V-substituted beta-Ga2O3 (C2/m, Ga-site fraction 1.67%, dopant concentration 6.3×10²⁰ cm⁻³), neutral dopants periodically arranged on sites with 6-fold oxygen coordination, undoped lattice constants from r2SCAN, SOC omitted
functional: TASK on r2SCAN geometries
remark: not checked against measurements
mean energy of the third-lowest minority-spin V d level in the conduction band (above the valence band edge): 7.20 eV
bottom of the third-lowest minority-spin V d level in the conduction band (above the valence band edge): 6.91 eV
top of the third-lowest minority-spin V d level in the conduction band (above the valence band edge): 7.54 eV
filling of the third-lowest minority-spin V d level in the conduction band: 0.0 %
share on V of the third-lowest minority-spin V d level in the conduction band: 36 %